Computed values

formula  case  method  remark  result
antiparallel bilayer of GaSe-type AlS on GaS in AbbA AccA stacking  sites lettered from the bottom, anions in capitals, strained to a common lattice  r2SCAN+rVV10  not checked against measurements  total energy relative to AbbA BaaB stacking 59.73 meV per unit cell; interlayer separation measured between the facing planes of atoms 3.818 angstrom; electrostatic potential jump from the vacuum below to the vacuum above 8.8 mV
bilayer of GaSe-type GaInS2 (S-In-Ga-S from the bottom) on GaSe in AbbA AccA stacking  sites lettered from the bottom, anions in capitals, strained to a common lattice  rev-vdW-DF2  not checked against measurements; sensitive to the choice of valence shells  total energy relative to AbbA BaaB stacking 67.19 meV per unit cell; interlayer separation measured between the facing planes of atoms 3.741 angstrom
bilayer of GaSe-type Ga2SSe (Se-Ga-Ga-S from the bottom) on GaSe-type Ga2SSe (S-Ga-Ga-Se from the bottom) in AbbA AccA stacking  sites lettered from the bottom, anions in capitals  LDA  not checked against measurements  total energy relative to AbbA BaaB stacking 52.68 meV per unit cell; interlayer separation measured between the facing planes of atoms 3.815 angstrom
antiparallel bilayer of GaSe-type InTe in AbbA AccA stacking  sites lettered from the bottom, anions in capitals  rev-vdW-DF2  not checked against measurements; sensitive to the choice of valence shells  total energy relative to AbbA BaaB stacking 101.27 meV per unit cell; interlayer separation measured between the facing planes of atoms 4.134 angstrom